Calculated properties

crystal & symmetry & system & method & result \\
\hline
BaMg5Au2 & Immm & - & DFT (LDA) & DOS near EF (about ±0.4 eV) 0.549 states/eV per atom \\
tetragonal Cu5Al4 & I4/mmm & - & DFT-PBEsol & DOS near EF (about ±0.4 eV) 0.313 states/eV per atom \\
rhombohedral IrPt3Sb8 & R-3 & - & r2SCAN+SOC & DOS near EF (about ±0.4 eV) 0.366 states/eV per atom \\
Fe5Co3Pt8 & Pm & - & SOGGA11 & DOS near EF (about ±0.4 eV) 0.961 states/eV per atom; spin polarisation of the electronic states near the Fermi level -42.35 %; largest single-site spin moment (m_max) 2.940 μ_B \\
tetragonal La2Ni4AgP3 & P-4m2 & - & DFT-r2SCAN & DOS near EF (about ±0.4 eV) 0.543 states/eV per atom \\
monoclinic Zr2Cu2Ga3 & P2_1/m & neutral gallium monovacancy (V_Ga) (3-fold site), 28-atom supercell & optB88-vdW & DOS near EF (about ±0.4 eV) 0.510 states/eV per atom \\
RuRhAl12 & Amm2 & neutral N interstitial, 28-atom cell & DFT-HSE06 & DOS near EF (about ±0.4 eV) 0.222 states/eV per atom \\
YHf5In8 & Cmmm & close pair & DFT-PBEsol & DOS near EF (about ±0.4 eV) 0.652 states/eV per atom \\